DFT results

Formula	System	Functional	Remark	Length of the new N-H bond in the product [Å]
hydroxylated α-cristobalite SiO2(101) surface with a single-silanol density of 4.9 OH/nm²	etch step (*NH)3SiF + H(g) → (*NH)2SiF• + *NH2 (H• breaking the Si-N back bond, from the N side; NH in place of three of the site's O neighbours), 1.63 nm² cell	r²SCAN+rVV10	-	1.01
amorphous Si3N4 functionalized with NH2 (4.3/nm²) and NH (4.3/nm²)	etch step (*N)SiF3 + H2O(g) → *NH + SiF3(OH)(g) (H2O breaking the last Si-N back bond; once the site has reacted with 2 HF; the site also has a dative bond to *NH2), at the Si that starts bonded to F at 1.61, F at 1.61, F at 1.63, N at 1.73 and N at 2.15 Å, whose 1.73 Å bond breaks, 1.16 nm² cell	r²SCAN+rVV10	its edge-sharing tetrahedra may be unusually reactive; one patch of a glass that a learned potential made; one site of one small amorphous model; the surface is metastable, as it has a lower form	1.02
GaN(10-10) surface with one terminal Ga-F bond per top-layer Ga and one terminal N-H bond per top-layer N	etch step *NH + HCl(g) → Cl (on 1 Ga) + *NH-H (HCl splitting its H-Cl bond), 0.99 nm² cell	r²SCAN+rVV10	-	1.03
amorphous TiO2 with 4.1 OH per nm²	reaction pyridine → C5H5N(H)* (in which the surface's O-H bond parts, with what it took from the surface in brackets), 1.46 nm² cell	r²SCAN+rVV10	one patch of a glass that a learned potential made	1.07
unpassivated AlN(10-10) surface	etch step *NH + HCl(g) → Cl (on 1 Al) + *NH-H (HCl splitting its H-Cl bond; once the site has reacted with 1 HCl), 0.93 nm² cell	r²SCAN+rVV10	-	1.03
TiN(111) terminated by a full O overlayer where the next N plane would sit, with one H per three O	reaction SiMe2(NMe2)2 → SiC6H18N2(H)* (in which the surface's O-H bond parts, with what it took from the surface in brackets; SiMe2(NMe2)2 = bis(dimethylamino)dimethylsilane), 0.93 nm² cell	r²SCAN+rVV10	-	1.10